Formula & Space group & Case & Method & Remark & Result \\
\hline
MgGeN$_{2}$ (magnesium germanium nitride) & P3m1 & (0001) plane strained biaxially by +0.75% & AM05 & - & energy relative to the unstrained cell 1.163 meV/atom; mean in-plane stress, positive in tension 2.017 GPa \\
layered hexagonal MgMoN$_{2}$ & - & (0001) plane strained biaxially by -1% & PBEsol & - & energy relative to the unstrained cell 4.416 meV/atom; mean in-plane stress, positive in tension -7.292 GPa \\
ZnSe (zinc selenide) & - & (001) plane strained biaxially by +1% & MACE-MPA-0 (machine-learned potential) & - & energy relative to the unstrained cell 0.997 meV/atom; mean in-plane stress, positive in tension 0.665 GPa \\
lonsdaleite silicon & - & uniaxial [11$\bar{2}$0] strain of +1% & SCC-DFTB (tight binding) & - & energy relative to the unstrained cell 1.013 meV/atom; uniaxial stress, positive in tension 1.590 GPa \\
AlB2-type ScB2 & P6/mmm & +1.6% biaxial strain in the (10-10) plane, other dimensions held & CHGNet 0.3.0 (machine-learned potential) & - & energy relative to the unstrained cell 7.687 meV/atom; mean in-plane stress, positive in tension 6.551 GPa \\
Ga$_{2}$AlBN$_{4}$ & P$\bar{4}$2m & +2.25% biaxial strain in (001), no Poisson relaxation & PBEsol & - & energy relative to the unstrained cell 14.10 meV/atom; mean in-plane stress, positive in tension 10.62 GPa \\
AlB$_{2}$N$_{2}$P & P3m1 & (0001) plane strained biaxially by +0.75% & PBEsol & - & energy relative to the unstrained cell 1.462 meV/atom; mean in-plane stress, positive in tension 3.412 GPa \\
rutile tin dioxide & - & (001) plane strained biaxially by -3% & PBEsol & - & energy relative to the unstrained cell 21.69 meV/atom; mean in-plane stress, positive in tension -9.430 GPa \\
AlAs (aluminum arsenide) & - & (110) plane strained biaxially by -0.8% & PET-OMat-S (machine-learned potential) & - & energy relative to the unstrained cell 1.308 meV/atom; mean in-plane stress, positive in tension -1.135 GPa \\
B2 ruthenium aluminide & - & (001) plane strained biaxially by +1.6% & optB88-vdW & doubtful & energy relative to the unstrained cell 6.278 meV/atom \\
antifluorite Li2Te & Fm-3m & -1.2% uniaxial strain along [111] & PET-MAD-S 1.6 (machine-learned potential) & - & energy relative to the unstrained cell 0.443 meV/atom; uniaxial stress, positive in tension -0.563 GPa \\
α-gallium & - & uniaxial [100] strain of -1% & r2SCAN & doubtful & energy relative to the unstrained cell 0.427 meV/atom \\